First-principles data

monoclinic HfO2 in P21/c, C on O's site next to a vacancy of O, charge -1, spin 1/2, on the O site with 4 Hf at a mean 2.20 Å and the O site with 3 Hf at a mean 2.08 Å, about C1 symmetry, nucleus: Hf with 5 O at 2.06 to 2.30 Å and 1 C at 2.09 Å, 3.43 Å from the atom with the most spin by HSE06 (remark: hardly checked against measurements for such a metal; the orbital term is left out, and may be large; the isotropic part lacks core polarization) -> ¹⁷⁷Hf isotropic hyperfine parameter a_iso 15.7 MHz, ¹⁷⁷Hf anisotropic hyperfine parameter b (A∥ = a + 2b) 5.64 MHz